Crystal & Space group & Case & Theory & Remark & Result & measured \\
\hline
face-centered cubic Pt & - & (110) surface plane, 4.2 Å thin film & DFT-PBE & - & work function φ 5.33 eV & work function = 5.84 eV (single crystal, (110) face, field emission) \\
HfTi & Cm & neutral Ti vacancy (site 1 of 3), 36-atom cell, Hf-rich & DFT-PBEsol & - & defect formation energy 1.87 eV & - \\
monoclinic ordered Hf0.5Zr0.5Si & P21/m & (010) surface plane, 5.7 Å thin film & PET-OMat-S (machine-learned potential) & - & surface energy per unit area 1.79 J m-2 & - \\
orthorhombic TiO2 & Pnma & - & AM05 & doubtful: it includes the strain energy of another functional's geometry & ΔHf -3.09 eV atom⁻¹ & TiO2 (phase not stated): formation enthalpy = -918 kJ/mol (298 K) \\
MnFe & P4/mmm & (101) surface, 5.9 Å film & DFT (LDA) & doubtful: it includes the strain energy of another functional's geometry & surface energy per unit area 3.37 J m-2 & - \\
ZrWC2 & P-6m2 & - & DFT-PBEsol & - & Debye temperature derived from elastic moduli 566.4 K & - \\
Ga2AlAs3 & Cm & neutral Ga-on-As antisite (next to 1 Al and 3 Ga), 30-atom cell, from the pure elements & DFT (LDA) & doubtful: it includes the strain energy of another functional's geometry & defect formation energy 2.16 eV & - \\
monoclinic ordered Sb2Se1.5Te1.5 & C2/m & - & HSE06+D3(BJ) & - & theoretical direct band gap 0.244 eV & - \\